Calculated properties

r2SCAN meta-GGA gives LaTiNi2Ge2 (P-3m1) a V/N of 17.3 A^3/atom. r2SCAN meta-GGA predicts that the (11-20) facet of Cu$_2$NiCo (#187) (6.2 Å film) has a total magnetic moment per atom of 0.62 μ_B/atom. r2SCAN meta-GGA predicts that Mo substituting for Au (MoAu) in A15 AuNb$_3$ (1 in 8) has a substitution energy E$_{sub}$ of -0.15 eV. GGA-PBEsol predicts that Ti substituting for Ge (TiGe) in GeAs$_2$Te$_4$ (#166) (1 in 4) has a theoretical largest E$_g$ near the Fermi energy of 0.299 eV and a theoretical E$_{gap}$ (HOMO-LUMO) of 0.000 eV. r2SCAN meta-GGA predicts that a neutral vacancy on the Mg sublattice (VMg) (12-fold site) in Cu$_4$Mg$_8$Ca (#12) (26-atom cell) has a N(E) within ~0.4 eV of E$_F$ of 0.402 states/eV per atom. DFT-LDA predicts that the (010) facet of ordered In$_{0.5}$Al$_{0.5}$S (#46) (13.5 Å film) has an IP of 5.02 eV. Measurements on SnI2 (C2/m) find a band gap of 2.4 eV. r2SCAN meta-GGA predicts that SnI$_2$ (#12) has a theoretical band gap of 1.85 eV. GGA-PBEsol gives the (010) facet of CrTi$_5$N$_6$ (#12) (4.4 Å film) (remark: not the ground state) a work function of 3.48 eV.